DFT results

orthorhombic PtMn₃Ti₄ [Pmmm] by r²SCAN → maximum ρλ over the transport axes 21.4 ×10⁻¹⁶ Ω m², degree of spin polarization of the current -16 %
rhombohedral ZnV₇ [R3̄m] by r²SCAN → maximum ρλ over the transport axes 10.3 ×10⁻¹⁶ Ω m², degree of spin polarization of the current -2 %
orthorhombic Pt₃Ni₂Co [Cmmm] by r²SCAN → maximum ρλ over the transport axes 9.37 ×10⁻¹⁶ Ω m², degree of spin polarization of the current 50 %
tetragonal Sn₃ZrLa₄ [I4/mcm] by r²SCAN → maximum ρλ over the transport axes 40.4 ×10⁻¹⁶ Ω m², degree of spin polarization of the current 3 %
tetragonal FeTiAs [P4/nmm] by r²SCAN → maximum ρλ over the transport axes 87.9 ×10⁻¹⁶ Ω m²
tetragonal CuIr₄Sc₅ [P4/mmm] by r²SCAN → maximum ρλ over the transport axes 19.8 ×10⁻¹⁶ Ω m²
SrAgIn3 [Cmcm] by r²SCAN → maximum ρλ over the transport axes 20.6 ×10⁻¹⁶ Ω m²
monoclinic InY₆P₂S₃ [C2/m] by r²SCAN → maximum ρλ over the transport axes 34.6 ×10⁻¹⁶ Ω m²
tetragonal Ir₂Rh [P4/mmm] by r²SCAN → maximum ρλ over the transport axes 4.92 ×10⁻¹⁶ Ω m²
tetragonal InPd₂Y₅ [I4/mcm] by r²SCAN → maximum ρλ over the transport axes 27.3 ×10⁻¹⁶ Ω m², degree of spin polarization of the current -7 %
monoclinic Ir₄Si₅ [P2₁/m] by r²SCAN → maximum ρλ over the transport axes 74.9 ×10⁻¹⁶ Ω m²
Hf4Zn3Ga [Pmmm] by r²SCAN → maximum ρλ over the transport axes 25.2 ×10⁻¹⁶ Ω m²